Simulation summary

Calculations on NiPtCo2 (No. 123) with RPA@PBEsol (remark: doubtful: it includes the strain energy of another functional's geometry) yield a formation energy per atom of -0.11 eV per atom.
With r²SCAN, we obtain for CuAu3La4 (No. 25) a formation energy per atom of -0.73 eV per atom.
With HSE, we obtain for Sc3ZrAu2 (P4/mmm) a formation energy per atom of -0.56 eV per atom.
With MS-PBEl, we obtain for Bi2RbCsO5 (No. 1) (remark: doubtful: it includes the strain energy of another functional's geometry) a formation energy per atom of -1.14 eV per atom.
With HSE, we obtain for VN4 (No. 2) (remark: not the ground state; doubtful) a formation energy per atom of 0.14 eV per atom.
With r2SCAN-L, we obtain for Pb2Sn2TeSSe2 (Cm) (remark: doubtful: it includes the strain energy of another functional's geometry) a formation energy per atom of -0.49 eV per atom.
With MACE-MPA-0 (machine-learned potential), we obtain for Hg3Mg3S4Te2 (No. 156) a formation energy per atom of -0.69 eV per atom.
Calculations on ordered ZnGeP0.5As1.5 (No. 1) (P1 ordering) with r²SCAN yield a formation energy per atom of -0.20 eV per atom.